Calculated properties

Calculations on monoclinic PtPdTe₄ in P2₁/c, No. 14 with LDA yield a theoretical electronic gap between occupied and empty levels of 0.000 eV.
Calculations on a neutral selenium vacancy defect (Vac_Se) in rock-salt lead monoselenide in Fm3̄m, No. 225 (32 atoms/cell) with PBEsol (remark: doubtful: the moment doesn't fit the electron count, so bands are partly filled on this k-mesh) yield a theoretical electronic gap between occupied and empty levels of 0.000 eV.
Calculations on bismuth at the molybdenum position (Bi_Mo) (next to 6 S) in trigonal molybdenum sulfoselenide in P3̄m1, No. 164 (8.33% Bi-doped) with LDA yield a theoretical electronic gap between occupied and empty levels of 0.000 eV.
Calculations on As substituting for Te in CdHg3Te4 in P-43m (12.5% As) with PBE yield a theoretical electronic gap between occupied and empty levels of 0.000 eV.
Calculations on a neutral As-on-In antisite (site 1 of 4) in In8PAs7 in R3 (32-atom cell) with vdW-DF-cx yield a theoretical electronic gap between occupied and empty levels of 0.105 eV.
Calculations on Mn substituting for Ir in IrSi in P213 (1 in 16) with PBEsol (remark: doubtful: the moment doesn't fit the electron count, so bands are partly filled on this k-mesh) yield a theoretical electronic gap between occupied and empty levels of 0.000 eV.
Calculations on Sn substituting for Sb (site 4 of 4) in GaAl7As4Sb4 in Cm (25% Sn) with r2SCAN yield a theoretical electronic gap between occupied and empty levels of 0.000 eV.
With rVV10, we obtain for trigonal W₂Mo₂S₇Te in P3m1, No. 156 a theoretical electronic gap between occupied and empty levels of 0.028 eV.
Calculations on rhombohedral ZnHgSTe in R3m, No. 160 with rev-vdW-DF2 yield a theoretical electronic gap between occupied and empty levels of 0.000 eV.
With optB88-vdW, we obtain for neutral antisite silicon on the germanium sublattice (Si_Ge) (site 5 of 7) in rhombohedral ordered Ge₀.₇Si₀.₃ in R3m, No. 160 (30 atoms/cell) a theoretical electronic gap between occupied and empty levels of 0.114 eV.
Calculations on a neutral W vacancy in WMoS3Te in P3m1 (24-atom cell) with HSE06 yield a theoretical electronic gap between occupied and empty levels of 0.051 eV.
Calculations on tin at the antimony position (Sn_Sb) (next to 1 Al and 3 In) in monoclinic In₂Al₃Sb₂As₃ in Cm, No. 8 (1 of 6 replaced) with PBEsol (remark: doubtful: the moment doesn't fit the electron count, so bands are partly filled on this k-mesh) yield a theoretical electronic gap between occupied and empty levels of 0.000 eV.
Calculations on Ti substituting for Sn in ZrSnSe4 in P-3m1 (1 in 4) with r2SCAN+D3(BJ) yield a theoretical electronic gap between occupied and empty levels of 0.061 eV.
With HSEsol, we obtain for a neutral indium vacancy defect (Vac_In) (site 4 of 5) in monoclinic ordered InP₀.₂As₀.₈ in Cm, No. 8 (30 atoms/cell) a theoretical electronic gap between occupied and empty levels of 0.000 eV.
With r2SCAN, we obtain for antimony at the tin position (Sb_Sn) (next to 1 Ge and 3 Si) in trigonal ordered Sn₀.₂₅Ge₀.₆₂₅Si₀.₁₂₅ in P3m1, No. 156 (1 of 8 replaced) a theoretical electronic gap between occupied and empty levels of 0.000 eV.
Calculations on a neutral native molybdenum interstitial (Moᵢ) in trigonal ordered MoS₀.₂₅Se₁.₇₅ in P3m1, No. 156 (36 atoms/cell) with r2SCAN+rVV10 (remark: doubtful: the moment doesn't fit the electron count, so bands are partly filled on this k-mesh) yield a theoretical electronic gap between occupied and empty levels of 0.000 eV.
Calculations on B substituting for Si (site 2 of 2) in Sn2Si3Ge5 in I-4m2 (1 in 9) with LDA yield a theoretical electronic gap between occupied and empty levels of 0.000 eV.
With revTPSS, we obtain for a neutral sulfur vacancy defect (Vac_S) (site 1 of 3) in trigonal ordered MoS₁.₅Te₀.₅ in P3m1, No. 156 (24 atoms/cell) a theoretical electronic gap between occupied and empty levels of 0.000 eV.
Calculations on Cl substituting for S in Pb2SSe in P4/nmm (1 in 8) with revTPSS yield a theoretical electronic gap between occupied and empty levels of 0.000 eV.
Calculations on rhombohedral ordered Ge₀.₉Si₀.₁ in R3m, No. 160 with rVV10 yield a theoretical electronic gap between occupied and empty levels of 0.082 eV.
With r2SCANh, we obtain for a neutral Ga vacancy (site 4 of 4) in Ga4SbAs3 in P3m1 (32-atom cell) a theoretical electronic gap between occupied and empty levels of 0.000 eV.
Calculations on a neutral P-on-Ga antisite (site 2 of 4) in Ga4Al2N3P3 in P3m1 (36-atom cell) with HSE06 yield a theoretical electronic gap between occupied and empty levels of 0.134 eV, a total magnetic moment per cell of 0.005 Bohr magnetons and a maximum atom-resolved spin moment of 0.001 Bohr magnetons.
Calculations on arsenic at the carbon position (As_C) (site 1 of 4) in trigonal ordered Sn₀.₂₅Si₀.₇₅C in P3m1, No. 156 ((0001) biaxial strain ε∥ = -1.5% (ordered-cell indexing), 1 of 16 sublattice sites) with r2SCAN yield a theoretical electronic gap between occupied and empty levels of 0.000 eV.
Calculations on trigonal In₂GaSbAs₂ in P3m1, No. 156 with HSE06+D3(BJ)-ATM yield a theoretical electronic gap between occupied and empty levels of 0.000 eV.
With PBEsol, we obtain for silver at the silicon position (Ag_Si) (site 1 of 2) in orthorhombic ordered Ge₀.₂₅Si₀.₇₅O₂ in Immm, No. 71 (1 of 9 replaced) a theoretical electronic gap between occupied and empty levels of 0.000 eV.
Calculations on aluminum at the indium position (Al_In) (site 4 of 4) in rhombohedral ordered InP₀.₇₅As₀.₂₅ in R3m, No. 160 (1 of 16 replaced) with PBE yield a theoretical electronic gap between occupied and empty levels of 0.151 eV and a theoretical largest Eg near the Fermi energy of 0.488 eV.
Calculations on beta-mercury(II) sulfide with PBE yield a theoretical electronic gap between occupied and empty levels of 0.000 eV.
Calculations on phosphorus at the tellurium position (P_Te) (next to 2 Bi and 1 Sb) in monoclinic BiSbSeTe₂ in Pm, No. 6 (12.5% P-doped) with PBE yield a theoretical electronic gap between occupied and empty levels of 0.000 eV.
With HSE06, we obtain for indium at the molybdenum position (In_Mo) in hexagonal ordered W₀.₅Mo₀.₅Te₂ in P6̄m2, No. 187 (1 of 4 replaced) (remark: doubtful: the step to a band edge, which was taken from another method's bands, may not hold here) a theoretical electronic gap between occupied and empty levels of 0.000 eV.
With GFN1-xTB (tight binding), we obtain for a neutral C vacancy (next to 4 C) in GeC7 in P-43m (32-atom cell) a theoretical electronic gap between occupied and empty levels of 0.520 eV.
Calculations on a neutral Te vacancy (site 1 of 3) in Ge5S2Te3 in Cm (30-atom cell) with PBEsol yield a theoretical electronic gap between occupied and empty levels of 0.092 eV.
With LDA, we obtain for selenium at the arsenic position (Se_As) (site 1 of 2) in trigonal Ga₂NAs in P3m1, No. 156 (1 of 8 replaced) a theoretical electronic gap between occupied and empty levels of 0.000 eV.